DFT results

Y2Tc3Si (P63/mmc), spin-orbit: if heavy | r2SCAN with the coupling to phonons | Sommerfeld coefficient γ (r2SCAN, SOC-corrected where applicable): 13.35 mJ/(mol K²)